Calculated properties

## monoclinic HfO₂ (space group P2₁/c), Liᵢ defect
HSE06 results
remark: some electrons of Li_i(-1) may be the host's own
metastable ε(0/-) − E_v: 5.41 eV
metastable E_c − ε(0/-): 0.28 eV

## Bi2GeSe4 (space group R-3m), Bi vacancy
r2SCAN+rVV10 with HSE06 band edges results
remark: further charges may be stable
zero-phonon transition energy for electron capture by the q = +3 defect: 0.61 eV
structural relaxation energy after a defect of charge +3 captures an electron: 0.69 eV
⟨ħω⟩ (e⁻ capture, initial q = +3): 13 meV
lower limit of the Huang-Rhys parameter for electron capture at q = +3: 53.2
classical barrier for nonradiative electron capture in the +3 charge state: 0.00 eV

## stannite Cu2CdSnS4 (space group I-42m), (110) surface, ending in CdSnS2 over Cu2S2, from the bulk band edges
HSE06 results
ionization potential (IP): 5.52 eV

## alpha-PbO2-type GeO2 (space group Pbcn), interstitial Li
HSE06 results
ε(+/0) − E_v: 3.96 eV
E_c − ε(+/0): 0.02 eV

## Mg3HgS4 (space group Pmn21), (010) surface, ending in MgHgS2 over Mg2S2, from the bulk band edges
r²SCAN results
electron affinity (EA): 4.04 eV

## CaSrO₂ (space group R3̄m), (101̄7) face, terminated by a half-occupied layer of Ca, with O beneath
r²SCAN results
surface energy γ: 1.06 J m⁻²

## BiLuO₃ (space group Pnma), Bi_Lu defect
r2SCAN with HSE06 band edges results
remark: further charges may be stable
ε(2+/0) − E_v: 0.83 eV
E_c − ε(2+/0): 3.13 eV

## ScY₅N₆ (space group C2/m), Sc_Y + Y_Sc antisite pair, charge: 0
r²SCAN results
site-exchange energy for two neighboring atoms: -0.01 eV

## monoclinic ZrO₂ (space group P2₁/c), Ni_Zr defect
r2SCAN with HSE06 band edges results
number of unpaired electrons (q = +2): 0.00
number of unpaired electrons (q = 0): 0.00
number of unpaired electrons (q = -1): 1
number of unpaired electrons (q = -2): 2
number of unpaired electrons (q = -4): 0.00

## Ge₄Se₃S (space group P1̄), (1̄ 1 2) face, terminated by 2 Se, with Se beneath, from the bulk band edges
r2SCAN+rVV10 results
ionization potential (IP): 5.31 eV

## Al₁₆Rh₇Hf₆ (space group Fm3̄m), V_Al⁰ defect, at (0.34, 0.34, 0.34), Wyckoff 32f, μ_Al at the Al-rich limit
r²SCAN results
formation enthalpy: 2.51 eV

## β-CrAsO₄, (0 1 0) face, terminated by a half-occupied layer of Cr, with O beneath
r2SCAN+U results
outward relaxation of surface Cr atoms relative to the slab center: -0.31 Å

## InMg₂AgS₄ (space group I4̄2m), F_S defect
r2SCAN with HSE06 band edges results
remark: further charges may be stable
ε(+/-) − E_v: 1.86 eV
E_c − ε(+/-): 0.96 eV

## TbFe3(BO3)4 (space group R32), (01-12) surface, ending in O over FeBO (out of TbFeB2O2), O and O, from the bulk band edges
HSE06 results
remark: 4f levels left out
electron affinity (EA): 4.10 eV

## KAg5S3 (space group P-62c), F on S's site, site 6h at 0.09 0.87 0.25
r2SCAN with HSE06 band edges results
ε(+/0) − E_v: 1.18 eV
E_c − ε(+/0): 0.03 eV

## hexagonal ZnTe (space group P6₃mc), Znᵢ defect
r2SCAN+rVV10 with HSE06 band edges results
zero-phonon transition energy for electron capture by the q = +1 defect: 1.34 eV
structural relaxation energy after a defect of charge +1 captures an electron: 0.17 eV
⟨ħω⟩ (e⁻ capture, initial q = +1): 17 meV
lower limit of the Huang-Rhys parameter for electron capture at q = +1: 10.0
classical barrier for nonradiative electron capture in the +1 charge state: 2.07 eV
E_em (radiative e⁻ capture, initial charge +1): 1.17 eV

## AlIn₃Sb₄ (space group I4̄2m), Sn_In defect, Wyckoff 4d, x = 0, y = 0.5, z = 0.25
DD-RSH-CAM results
ε(+/0) − E_v: 0.91 eV
E_c − ε(+/0): 0.00 eV

## Cu₂SrO₄ (space group I4₁/a), Cl_O defect
r2SCAN with HSE06 band edges results
emission FWHM at 300 K for hole capture in charge state 0: 0.23 eV

## rock-salt PbTe (space group Fm-3m), (111) surface, ending in half a plane of Pb over Te, from the bulk band edges
HSE06 results
ionization potential (IP): 4.31 eV
experimental value: PbTe (Fm-3m): ionisation energy = 4.9 eV (photoemission threshold)

## Ca2MgO3 (space group P-3m1), (10-12) surface, ending in Ca2MgO3 over Ca2MgO3, from the bulk band edges
r²SCAN results
electron affinity (EA): -0.09 eV

## CdZnTe2 (space group P-4m2), interstitial Cd
r2SCAN+rVV10 with HSE06 band edges results
remark: further charges may be stable
emission FWHM at 300 K for hole capture in charge state +1: 0.30 eV

## Ca2AuSb (space group Fm-3m), As on Sb's site, in the growth that favours it most
r2SCAN+rVV10 with HSE06 band edges results
E_form (E_F at midgap): -0.01 eV

## Ag₈GeS₆ (space group Pna2₁), V_Ag defect, 4a site (0.01, 0.02, 0), most favorable growth conditions for the defect
r2SCAN with HSE06 band edges results
E_form (E_F at midgap): 0.26 eV

## IrRuO₄ (space group Cmmm), (1 0 0) face, O-terminated, with RuIrO₂ beneath
r²SCAN results
outward relaxation of surface O atoms relative to the slab center: 0.02 Å